Within LAK ΔSCF on r2SCAN geometries, a Ga atom (with a share of the trapped electrons; neighbours O at 1.89, 1.90 and 1.90 Å; nearest metal Ga at 2.45 Å; 1.54 Å from the defect) at an O vacancy holding one H (charge -1; as H on metal; the missing O was bonded to 3 Ga; nearest metals Ga at 1.5 Å, Ga at 1.7 Å, Ga at 2.0 Å, Ga at 3.1 Å and Ga at 3.3 Å) in amorphous form of Ga$_{2}$O$_{3}$ (remark: not checked against measurements; a learned potential made the glass; metals trap two of the electrons; without the cell's charged background, about 0.2 eV higher per unit of positive charge) is found to have a XPS chemical shift ΔE$_{b}$ of the Ga 2p level relative to its mean in the defect-free film of -0.81 eV. the gas-phase ligand exchange Ru(CH2CHCH2)2(cod) + SiH3N(CH3)2 → Ru(CH2CHCH2)(N(CH3)2)(cod) + SiH3CH2CHCH2 (cod: 1,5-cyclooctadiene) was studied in ωB97X-D3(BJ), where its relative entropy of the transition state with respect to the separated reactants at 298 K and 1 bar, singlet pathway equals -214.4 J/(mol K) and its ΔZPE‡ (singlet path, relative to separated reactants) equals 8.4 kJ mol⁻¹. Within r2SCAN-D4/SMD//B3LYP-D4, the Si-N cleavage reaction in silicon nitride wet etching by aqueous HF$_{2}$⁻ (model cluster Si(NH$_{2}$)$_{2}$(OH)-NHSiH$_{3}$) (1 further explicit water, [etchant] = 1 M, associative path, not the lowest found) (remark: this method missed its lab check; with so few waters the barrier may be far off; ωB97M-V's Si-N barriers are far below those from measured etch rates) is found to have a Gibbs energy of activation at 25 °C taken as the largest increase from the reactants or any preceding minimum of 64.5 kJ mol⁻¹. Within GGA-PBEsol, (V, N) co-doped rutile TiO$_{2}$ with 1 V replacing Ti and 1 N replacing O in 16 formula units (lowest-energy config. found, zero-stress cell, s.g. Cm, ideal-rutile axes a ≤ b, monodomain, const. strain, 0 K) (remark: the same calculation in r2SCAN+rVV10 missed its lab check; the cell is polar, so this may be a frozen ferroelectric's response; undoped rutile TiO2 comes out much too soft) is found to have a mean static relative permittivity of 233, an ε$_{s}$ along a of 201, a static dielectric constant along b of 201 and a c-axis static dielectric constant of 298. gaseous La(NH2)(OiPr)2 (name: amidodiisopropoxolanthanum) was studied in ωB97M-V without VV10//ωB97X-D3(BJ), where its permanent electric dipole moment equals 2.22 D. Within LAK on r2SCAN geometries, an In atom (bonded to 5 O; 3.45 Å from the defect) (the higher in coupling of 2 such) at an O vacancy with one H 3.7 Å away (charge -1; as H on metal; the missing O was bonded to 2 In and 1 Ga; the metals nearest to the vacant site are In at 2.0 Å, In at 2.0 Å, In at 3.4 Å, In at 3.4 Å and In at 3.5 Å) in amorphous In-Ga oxide (In:Ga = 3:1) (remark: such values missed their lab check, which had only other elements; a learned potential made the glass; metals trap two of the electrons, and in HSE06 such forms are almost never as stable as charge +1) is found to have a ¹¹⁵In NQCC (C_Q) of 274 MHz. iPr-amd adsorbed on Al/Cu-terminated η2-CuAl(001) (axes b < c < a) (iPr-amd: N,N'-diisopropylacetamidinate) was studied in optB88-vdW//rev-vdW-DF2 (remark: the same calculation in rev-vdW-DF2 missed its lab check), where its formation energy (gas-phase references: CH$_{4}$, NH$_{3}$, H$_{2}$) equals 4.23 eV. In diffusion along the Σ11 (113)[1-10] symmetric tilt grain boundary in fcc Rh was studied in GGA-PBEsol (remark: the same calculation in r2SCAN missed its lab check), where its sum of migration energy along [1$\bar{1}$0] and any defect formation energy equals 2.68 eV, its sum of migration energy along [33$\bar{2}$] and any defect formation energy equals 3.47 eV, its activation energy difference relative to bulk diffusion, along the easiest direction equals -1.08 eV and its minimum Q$_{gb}$ plus segregation energy, relative to lattice diffusion equals -1.46 eV. Cr adatom on freestanding monolayer 1T-HfS$_{2}$ was studied in dielectric-dependent range-separated hybrid r2SCAN (remark: such values missed their lab check), where its trap level E$_{t}$ − E$_{v}$ (2+/+) equals 0.90 eV, its trap depth E$_{c}$ − E$_{t}$ (2+/+) equals 2.16 eV, its Fermi-level position of the +2/+1 charge-state transition, with the vacuum level as zero equals -6.60 eV, its trap level E$_{t}$ − E$_{v}$ (+/0) equals 2.29 eV, its trap depth E$_{c}$ − E$_{t}$ (+/0) equals 0.77 eV and its Fermi-level position of the +1/0 charge-state transition, with the vacuum level as zero equals -5.21 eV. Within HSE06 on r2SCAN geometries, a Ga atom (bonded to 4 O; 3.25 Å from the defect) at an O vacancy (charge +2; the missing O was bonded to 1 In and 2 Ga; nearest metals Ga at 2.0 Å, Ga at 2.1 Å, In at 2.2 Å, Ga at 3.3 Å and Ga at 3.5 Å) in amorphous InGaO_x (In/Ga = 1/2) (remark: such values missed their lab check; a learned potential made the glass) is found to have a ⁷¹Ga QCC (C_Q) of 16.4 MHz. Within LAK ΔSCF on r2SCAN geometries, an O atom (neighbours In at 2.06 Å (which has 4 O), In at 2.10 Å (5 O), In at 2.21 Å (6 O); 2.65 Å from the defect) at an O vacancy (charge +2; the missing O was bonded to 3 In; nearest metals In at 2.1 Å, In at 2.2 Å, In at 2.5 Å, In at 3.4 Å and In at 3.8 Å) in amorphous form of In$_{2}$O$_{3}$ (remark: not checked against measurements; a learned potential made the glass; without the cell's charged background, about 0.2 eV higher per unit of positive charge) is found to have a XPS chemical shift ΔE$_{b}$ of the O 1s level relative to its mean in the defect-free film of 0.33 eV. Within optB88-vdW//rev-vdW-DF2, AlH(CH3) adsorbed on Al-terminated Al3Ti(110) precovered with 10.0 Cl per nm² (1.4 nm² cell) (remark: the same calculation in rev-vdW-DF2 missed its lab check on clean surfaces; the surface itself rearranges; the layer rearranges into a lower form than its reference; an adsorbed state may be short-lived; may include a further rebuilding of the surface; it binds differently on the clean surface) is found to have a change in adsorption energy relative to the clean surface (positive = weaker binding) of 0.20 eV.